First-principles data

compound; symmetry; system; method; lowest zone-center optical phonon frequency (negative if imaginary) [cm-1]; direction-averaged optical dielectric constant; static refractive index n(0) averaged over directions
Mg3PBr3; Pm; on the lattice of Mg3PCl3; r2SCAN; 41.20; 3.654; 1.912